Calculated properties

## trigonal Hg4Mg8TeS7Se4 (space group P3m1)
hybrid DFT (HSE06) results
remark: doubtful: it includes the strain energy of another functional's geometry
alloy formation enthalpy from the P3m1 parent compounds HgMg2S2Se and HgMg2Te2Se: 2.091 meV per atom